r2SCANh gives Na2LiAgAu2Se3 (space group C2/m) a net magnetic moment μ of 0.00 μB per atom.
r2SCAN+rVV10 predicts that Cs$_4$Te$_3$Se$_2$S (space group P1, triclinic) has a net magnetic moment μ of 0.00 μB per atom.
DFT-r2SCAN gives CoMg$_2$H$_6$ (space group P6$_3$mc, hexagonal) (remark: the magnetic order is undecided) a net magnetic moment μ of 0.02 μB per atom.
DFT-r2SCAN gives AgLiGe$_2$Cl$_6$ (space group Pa$\bar{3}$, cubic) a net magnetic moment μ of 0.00 μB per atom.
HSE06+D3 gives BaGeAs$_2$ (space group C2/c, monoclinic) a net magnetic moment μ of 0.00 μB per atom.
DFT-PBEsol predicts that ReNb$_2$B$_2$ (space group P4/mbm, tetragonal) has a net magnetic moment μ of 0.00 μB per atom.
DFT-r2SCAN gives Ta2NiRu3Zn2 (space group Pn-3m) a net magnetic moment μ of 0.00 μB per atom.
DFT-r2SCAN gives Li$_2$SiSb (space group P4/mmm, tetragonal) a net magnetic moment μ of 0.00 μB per atom.
DFT-r2SCAN gives Be$_6$SiO$_8$ (space group P$\bar{4}$2m, tetragonal) a net magnetic moment μ of 0.00 μB per atom.
DFT-HSE06 predicts that molybdic anhydride (MoO$_3$) (space group P31c, trigonal) has a net magnetic moment μ of 0.00 μB per atom.
r2SCAN+rVV10 gives SnAu$_2$BaS$_4$ (space group I222, orthorhombic) a net magnetic moment μ of 0.00 μB per atom.
DFT-HSE06 predicts that Ag2PdPtS4 (space group C2/m) has a net magnetic moment μ of 0.00 μB per atom.
r2SCAN+rVV10 predicts that BeSnSb2 (space group P-4m2) has a net magnetic moment μ of 0.00 μB per atom.
r2SCAN+rVV10 predicts that SiPF$_7$ (space group R3m, rhombohedral) has a net magnetic moment μ of 0.00 μB per atom.
DFT-r2SCAN gives BaAu2SnTe4 (space group C2221) a net magnetic moment μ of 0.00 μB per atom.
DFT-r2SCAN gives CsCl-type AlRe a net magnetic moment μ of 0.00 μB per atom.
r2SCAN+rVV10 predicts that W$_2$BiTlO$_8$ (space group C2/c, monoclinic) has a net magnetic moment μ of 0.00 μB per atom.
r2SCAN+rVV10 gives AgZr$_3$ (space group Pm$\bar{3}$m, cubic) a net magnetic moment μ of 0.00 μB per atom.
DFT-r2SCAN gives OsSi$_2$S$_2$ (space group P2$_1$/c, monoclinic) a net magnetic moment μ of 0.00 μB per atom.
r2SCAN+rVV10 predicts that Nb$_5$GeSb$_2$ (space group I4/mcm, tetragonal) has a net magnetic moment μ of 0.00 μB per atom.
DFT-r2SCAN gives RbPd2P2 (space group P4/mmm) a net magnetic moment μ of 0.00 μB per atom.
DFT-r2SCAN gives Sr5Nb4O15 (space group P321) a net magnetic moment μ of 0.00 μB per atom.
r2SCAN+rVV10 gives Al$_2$Mg$_3$C$_2$S$_2$ (space group P$\bar{3}$m1, trigonal) a net magnetic moment μ of 0.00 μB per atom.
DFT-HSE06 gives GaZnLiO$_3$ (space group Cmc2$_1$, orthorhombic) a net magnetic moment μ of 0.00 μB per atom.
DFT-r2SCAN gives Pr$_2$BC$_2$ (space group C2/m, monoclinic) (remark: 4f moments left out) a net magnetic moment μ of 0.00 μB per atom.
r2SCANh predicts that Zn2IBr5 (space group C2) has a net magnetic moment μ of 0.00 μB per atom.
DFT-r2SCAN gives Rb3Ca2W2O8(AsO4) (space group C2/c) a net magnetic moment μ of 0.00 μB per atom.
DFT-r2SCAN gives diplatinum silicide (Pt$_2$Si) (space group P6$_3$/mmc, hexagonal) a net magnetic moment μ of 0.00 μB per atom.
DFT-HSE06 predicts that Mg$_4$YKS$_6$ (space group R$\bar{3}$m, rhombohedral) has a net magnetic moment μ of 0.00 μB per atom.
DFT-PBEsol predicts that Pb$_2$Hg$_2$ThRa (space group P$\bar{6}$m2, hexagonal) has a net magnetic moment μ of 0.00 μB per atom.
DFT-r2SCAN predicts that CaSiTeO$_6$ (space group P2$_1$/c, monoclinic) has a net magnetic moment μ of 0.00 μB per atom.
DFT-r2SCAN gives In3S4 (space group C2/m) a net magnetic moment μ of 0.00 μB per atom.